First-principles data

Crystal; Symmetry; System; Theory; Remark; Result
Ca3Y2Si3O12; Pnma; -; r²SCAN; -; "density 3.66 g/cm³; energy above competing phases 8 meV/atom; cohesive energy 6.58 eV/atom"
cubic intermetallic TiGa3; #221; -; r²SCAN; -; "density 6.92 g/cm³; energy above competing phases 72 meV/atom; cohesive energy 3.63 eV/atom; states at Fermi level 0.56 per eV per atom"
triclinic Zr4Mo7O28(SO4); #1; (011)-oriented surface; r²SCAN; -; surface energy 0.37 J/m²
Cu3Ru4O12; Im-3; (100) surface; BEEF-vdW, on RPBE's structures; -; "adsorption energy of O by BEEF-vdW 1.50 eV; adsorption energy of OOH by BEEF-vdW 3.13 eV; adsorption energy of O less that of OOH by BEEF-vdW -1.63 eV"
triclinic nickel scandium tungsten oxide (NiSc7W12O48); #1; -; HSE; -; calculated least direct gap 2.21 eV
monoclinic lithium molybdenum oxide (LiMoO3); #9; -; r2SCAN+U; -; "shear modulus 89 GPa; Young's modulus 220 GPa"
cubic intermetallic Ni2TiSn(110); #225; -; PET-MAD, on structures that it relaxed and DFT didn't; on (110), nearest to Ni and Ti; "barrier to splitting adsorbed H2O by a learned potential, which relaxed the structures 0.43 eV; transition-state energy for splitting H2O by a learned potential, which relaxed the structures -0.48 eV; energy of H2O's fragments side by side by a learned potential, which relaxed the structures -2.12 eV"
tetragonal ordered CdTe0.5Se0.25S0.25; #82; -; r2SCAN+rVV10; -; net moment 0.00 μB per atom